{"formula": "am-InGaZnO₄", "case": "O atom (bonded to 1 Ga and 3 Zn; to 1 In, 1 Ga and 2 Zn without the defect; 2.46 Å from the defect) at interstitial H (charge -1; as a hydroxyl; nearest metals Zn at 2.3 Å, Ga at 2.4 Å, Zn at 2.6 Å, Ga at 2.7 Å and Zn at 2.7 Å)", "xc": "r2SCAN meta-GGA", "remark": "not checked against measurements; a learned potential made the glass; the structure isn't a minimum in HSE06; it may ionize in a larger cell; metals trap two of the electrons, and in HSE06 such forms are almost never as stable as charge +1; includes a lasting rearrangement of the glass; without the cell's charged background, about 0.2 eV higher per unit of positive charge; with the core hole its sign may differ", "initial-state O 1s binding energy relative to the average for oxygen in the defect-free film [eV]": -0.45, "O 1s binding energy shift in the initial-state approximation, relative to the same atom without the defect [eV]": 0.04}